Formula & Space group & System & Functional & Remark & Result \\
\hline
Mo$_2$SSe$_2$Te & R3m & neutral Mo-on-Te antisite defect, 24-atom cell & rVV10 & - & net spin moment of the cell 2 μB; largest spin moment on one atom 1.290 μB \\
Ca$_5$VO$_6$ & C2/m & N-on-O substitution (site 1 of 2), 1 in 24 & r2SCAN & not the ground state & net spin moment of the cell 11 μB; largest spin moment on one atom 2.401 μB \\
MgNiP2O7 & C2 & As substituting for O (site 1 of 4), 1 in 21 & PBEsol+SOC & - & net spin moment of the cell 6.99 μB; largest spin moment on one atom 1.637 μB; largest orbital moment on one atom, in size 0.176 μB \\
CdSbO$_3$ & R3 & neutral F in an interstitial position, 30-atom cell & PBEsol & doubtful & net spin moment of the cell 0.124 μB; largest spin moment on one atom 0.019 μB \\
CaCoCuGe2 & I-4m2 & neutral Ge-on-Co antisite, 25-atom cell & vdW-DF-cx & doubtful & net spin moment of the cell 1.178 μB \\
CuGa2AsS2 & I-4m2 & Ge substituting for Ga, 1 in 10 & PBEsol & doubtful: the moment doesn't fit the electron count, so bands are partly filled on this k-mesh & net spin moment of the cell 0.695 μB; largest spin moment on one atom 0.105 μB \\
Cs$_2$ScCl$_5$ & P4/mmm & Zr-on-Sc substitution, 1 in 4 & r2SCAN & - & net spin moment of the cell 1 μB; largest spin moment on one atom 0.591 μB \\
Li2BF5 & I41/amd & neutral F vacancy (4-fold site), 32-atom cell & r2SCAN & - & net spin moment of the cell 1 μB; largest spin moment on one atom 0.012 μB \\
lithium oxide (Li$_2$O) & Fm$\bar{3}$m & Cr-on-Li substitution, 1 in 32 & PBEsol & - & net spin moment of the cell 4.999 μB; largest spin moment on one atom 3.882 μB \\
NbAu$_2$ & P6/mmm & vanadium-on-Nb substitution, 1 in 9 & PBEsol+SOC & doubtful & net spin moment of the cell 1.146 μB \\
TlInTiF$_6$ & Cm & neutral vacancy on the F sublattice (site 3 of 4), 36-atom cell & r2SCAN+rVV10 & - & net spin moment of the cell 1 μB; largest spin moment on one atom 0.535 μB \\
Ba$_2$TiRuO$_6$ & I4/mmm & neutral Ti-on-Ba antisite defect, 30-atom cell & HSE06 & - & net spin moment of the cell 4 μB; largest spin moment on one atom 1.189 μB \\